First-principles data

Task: estimate the r2SCAN molecular dynamics result for the recoil ejection of H from the surface of Si(111), with one H on each top Si atom (kick 25° from the outward normal at a random open azimuth to the H atom, which has 1 H-Si bond to the surface and is outermost, 1.15 nm² cell at 0 K, one trajectory after a recoil of 3.886 eV).
Answer: kinetic energy of the H along the normal (at 2.46 fs) 1.99 eV, kinetic energy of the H along the normal (at 5.24 fs) 0.85 eV, kinetic energy of the H along the normal (at 10.72 fs) 0.32 eV, kinetic energy of the H along the normal (at 18.07 fs) 0.18 eV and kinetic energy of the H along the normal (at 27.63 fs) 0.14 eV